Pb₅Se₅S in C2/m / PET-MAD-S 1.6 (machine-learned potential) / heat of formation: -0.53 eV per atom
PdF₄ (palladium tetrafluoride) in I4₁md / DFT (r2SCAN) / heat of formation: -1.36 eV per atom
Ag5AuSn2 in Amm2 / SG4 (remark: doubtful: it includes the strain energy of another functional's geometry) / heat of formation: -0.02 eV per atom
Ca₂AuGa in P4/mmm / DFT (r2SCAN) / heat of formation: -0.64 eV per atom
AuRhO₂ in P6₃/mmc / DFT-PBEsol (remark: doubtful: two programs disagree under PBEsol) / heat of formation: -0.53 eV per atom
U₂Ru₂Sn in P4/mbm / r2SCAN+SOC (remark: doubtful: it includes the strain energy of another functional's geometry) / heat of formation: -0.38 eV per atom
CoZnSn in Ama2 / TM (remark: doubtful: it includes the strain energy of another functional's geometry) / heat of formation: -0.07 eV per atom
Pt2AuAg3 in P-3m1 / DFT-PBEsol / heat of formation: -0.05 eV per atom
Mg₂InSbO₆ in R3 / hybrid DFT (HSE06) / heat of formation: -2.07 eV per atom
SrPb₂Te₂Se in Immm / DFT (r2SCAN) / heat of formation: -1.07 eV per atom
BaPtGaPbGe in Aem2 / DFT (r2SCAN) / heat of formation: -0.65 eV per atom
Cs₂Ge₃Te₅ in C2/m / SCAN+rVV10 (remark: doubtful: it includes the strain energy of another functional's geometry) / heat of formation: -0.45 eV per atom